Simulation summary

At the PBEsol level, the (001) surface of UTcC2 (Pnma) (5.5 Å film) shows a DOS within ~0.2 eV of EF of 1.358 states/eV per atom. At the r2SCAN level, the (11-20) face of VO (vanadium monoxide) (R-3m) (9.2 Å slab) (remark: doubtful) shows a DOS within ~0.2 eV of EF of 0.285 states/eV per atom, a spin polarisation in the vicinity of the Fermi level of 89.47 % and a largest on-site spin moment of 2.272 Bohr magnetons. At the r2SCAN level, a neutral missing Ge atom (site 9 of 14) in SnGe14Si (R3m) (48-atom supercell, elemental reference states) (remark: doubtful) shows a formation enthalpy of 2.6 eV. At the HSE06 level, a neutral Te interstitial in AcNa2SbTe4 (P2/m) (32-atom supercell, elemental reference states) (remark: doubtful: it includes the strain energy of another functional's geometry) shows a formation enthalpy of 0.5 eV. At the r2SCAN+rVV10 level, the (001) surface of La2Ni3Si2 (C2/m) (11.9 Å film) shows a work function of 3.8 eV. At the r2SCAN level, the (100) surface of Co4Pd3 (Immm) (6.5 Å film) shows a DOS within ~0.2 eV of EF of 0.685 states/eV per atom, a spin polarisation in the vicinity of the Fermi level of -54.25 % and a largest on-site spin moment of 2.131 Bohr magnetons. At the PBEsol level, a (100)-oriented film of Zn3AuCa (~8 Å thick) shows a length of lattice vector a of 4.089 Å, a lattice constant b of 11.27 Å, an average nearest-neighbor distance ⟨dNN⟩ of 2.617 Å and a thickness between the outermost atoms of 6.208 Å. According to optB88-vdW, Tl3Cs2Br5 (C2/m) has a calculated band gap of 3.0 eV. According to r2SCAN+D3(BJ)-ATM, a neutral missing O atom (site 3 of 3) in LaInO3 (lanthanum indate) (P2_1/m) (30-atom supercell, elemental reference states) (remark: doubtful: it includes the strain energy of another functional's geometry) has a formation enthalpy of 4.2 eV. At the LDA level, substitutional Cd on the Ag site in InAg2Mg (Fm-3m) (1 in every 16 substituted) (remark: doubtful: it includes the strain energy of another functional's geometry) shows a substitution energy E_sub of 0.6 eV. According to HSE03, PbBaI (R-3m) has a calculated band gap of 0.0 eV. At the r2SCAN level, Ag3CaSr (Cmcm) shows a formation energy from the elements of -0.3 eV atom⁻¹. According to r2SCAN, a (110) film of PtCuAl (about 8 Å thick) has a work function of 4.6 eV. At the MACE-MPA-0 (machine-learned potential) level, Ga2In2Te3S (Fmm2) shows a highest Γ-point phonon frequency of the simulation cell of 308.8 cm⁻¹. According to PBEsol, InBa2(100) (Pnma) (15.7 Å slab) has a work function of 2.3 eV. At the LDA level, AlInPSb (P2_1/m) shows a DOS within ~0.4 eV of EF of 0.340 states/eV per atom.